Calculated properties

Q: What does mBJ give for Cs$_{4}$H$_{4}$SeS$_{3}$O$_{16}$ (P1, #1)?
A: The computed electronic band gap is 6.36 eV.

Q: What does DFT-r2SCAN give for a $\mathrm{V_{B}}^{×}$ center in AlB2-type TiB$_{2}$ (B-rich limit, 24-atom supercell)?
A: The E$_{form}$ is 3.66 eV.

Task: estimate the DFT (LDA) result for a $\mathrm{V_{W}}^{×}$ center in TaWS$_{4}$ (P-6m2, #187) (supercell size: 24 atoms).
Answer: N(E) within ~0.4 eV of E$_{F}$ 0.643 states/eV per atom

Task: estimate the PW91 result for the (010) surface plane of InGaN$_{2}$ (Cm, #8) (6.7-Å-thick slab).
Answer: E$_{vac}$ − E$_{CBM}$ 4.45 eV

Task: estimate the HSE06@PBE result for Mg$_{2}$H$_{2}$O$_{3}$ (P-3m1, #164).
Answer: computed maximum gap around the Fermi energy 6.012 eV and computed energy of the lowest unoccupied state relative to the highest occupied state 6.012 eV

Task: estimate the PBE0@PBE result for Mg$_{2}$LaTaO$_{6}$ (R-3, #148).
Answer: computed maximum gap around the Fermi energy 6.905 eV and computed energy of the lowest unoccupied state relative to the highest occupied state 6.905 eV

Task: estimate the rev-vdW-DF2 result for a sheet of Sc2Ge2S5 (P-3m1) (1 layer).
Answer: E$_{vac}$ − E$_{CBM}$ 5.21 eV

Task: estimate the SevenNet-l3i5 (machine-learned potential) result for BaSr$_{3}$Sn$_{4}$O$_{12}$ (Im-3m, #229).
Answer: highest Gamma-point phonon wavenumber of the calculated cell 721.4 cm^-1

Task: estimate the DFT-PBE result for TaNbCN (Imm2, #44).
Answer: N(E) within ~0.2 eV of E$_{F}$ 0.524 states/eV per atom

Task: estimate the DFT-PBEsol result for a $\mathrm{V_{Ga}}^{×}$ center (site 3 of 3) in Ga$_{3}$AlO$_{6}$ (Cm, #8) (supercell size: 30 atoms).
Answer: total magnetic moment per cell 3 μ_B and largest on-site spin moment 0.590 μ_B

Q: What does GFN1-xTB (tight binding) give for a $\mathrm{N_{C}}$ center in rock-salt SiC (Fm-3m, #225) (substituted fraction x = 1/27)?
A: The N(E) within ~0.4 eV of E$_{F}$ is 0.049 states/eV per atom.

Task: estimate the AM05 result for N substituting for O (site 3 of 3) in Ta2O5 (Cmmm) (10% N).
Answer: computed maximum gap around the Fermi energy 1.296 eV and computed energy of the lowest unoccupied state relative to the highest occupied state 0.735 eV
Measurements on undoped Ta2O5 (phase not stated) find a band gap of 4.2 eV (300 K).

Q: What does DFT-PBE give for TaNb2CN2 (Immm)?
A: The N(E) within ~0.2 eV of E$_{F}$ is 0.420 states/eV per atom.

Task: estimate the DFT-PBE result for the (10-10) surface of delta′-NbN (P63/mmc) (7.7 Å film).
Answer: E$_{vac}$ − E$_{F}$ 3.56 eV
In experiments on NbN (phase not stated), the work function is 3.92 eV.

Q: What does DFT-HSE06 give for Sb$_{4}$S$_{3}$Te$_{3}$ (Cm, #8)?
A: The computed minimum direct band gap is 0.723 eV.

Q: What does HSE06@PBE give for a two-dimensional structure of SnGeSSe (Pm, #6) (1 layer thick)?
A: The computed electronic band gap is 1.57 eV.

Task: estimate the DFT-PBE result for the (110) surface plane of RhCoAl$_{2}$ (P4/mmm, #123) (6.2-Å-thick slab).
Answer: N(E) within ~0.2 eV of E$_{F}$ 0.564 states/eV per atom, spin polarisation near the Fermi level -17.90 % and largest on-site spin moment 0.442 μ_B

Q: What does DFT-PBEsol give for a $\mathrm{Al_{P}}^{×}$ center in AlPS$_{4}$ (I-4, #82) (supercell size: 30 atoms)?
A: The total magnetic moment per cell is 1.999 μ_B and the largest on-site spin moment is 0.229 μ_B.

Task: estimate the DFT-PBE result for a $\mathrm{Sb_{Cr}}$ center in a sheet of CrMn$_{2}$O$_{6}$ (substituted fraction x = 1/4).
Answer: total magnetic moment per cell 31 μ_B and largest on-site spin moment 2.848 μ_B

Task: estimate the PET-OMAD-S+D3(BJ) (machine-learned potential) result for a sheet of Sb2S3 (C2/m) (1 layer).
Answer: cleavage energy E$_{cl}$ 0.54 J/m²

Q: What does DFT-PBE give for BaSrHfTiO$_{6}$ (F-43m, #216)?
A: The unit cell dimension a is 8.153 angstrom.

Q: What does r2SCAN+D4 give for a $\mathrm{V_{Zn}}^{×}$ center (site 1 of 4) in Mg$_{3}$Zn$_{4}$O$_{7}$ (R3m, #160) (supercell size: 42 atoms)?
A: The total magnetic moment per cell is 1.994 μ_B and the largest on-site spin moment is 0.364 μ_B.

Task: estimate the DFT-PBEsol result for the (100) surface of C54 TiGe2 (Fddd) (5.0 Å film).
Answer: E$_{vac}$ − E$_{F}$ 4.03 eV

Q: What does PET-OMat-S (machine-learned potential) give for the (10-10) surface plane of hexagonal FeGe (P6/mmm, #191) (7.1-Å-thick slab)?
A: The specific surface energy is 1.26 J/m².